{"formula": "YPt₂Cu₃", "sg": "Imm2", "xc": "r2SCAN meta-GGA", "ħω_p [eV]": 3.70, "root-mean-square Fermi velocity [×10⁵ m/s]": 6.19, "electrical resistivity times electron MFP [×10⁻¹⁶ Ω m²]": 22.7, "smallest principal plasma frequency [eV]": 3.05, "ωp,max [eV]": 4.19, "resistivity–mean free path product along the best axis [×10⁻¹⁶ Ω m²]": 18.2}